Computed values

Compound	Case	Theory	Remark	Activation energy with respect to the adsorbed reactant [eV]	Transition state energy with respect to the isolated reactants [eV]	Reverse barrier from the adsorbed products [eV]	Energetic span of the reaction path, desorption included (largest rise from any state to a later one) [eV]
alpha-cristobalite SiO2 (101) surface, single silanol coverage 4.9 /nm²	reaction O-TaCl4* + H2O → O-TaCl3(OH)* + HCl (co-reactant's ligand exchange; following O-H* + TaCl5 → O-TaCl4* + HCl; the grafted Ta is bonded to one O and one OH of the surface), surface supercell of 1.63 nm²	RPBE//r2SCAN+rVV10	r2SCAN+rVV10 missed its lab check on barriers; a lower path may exist	0.76	-0.16	0.15	0.76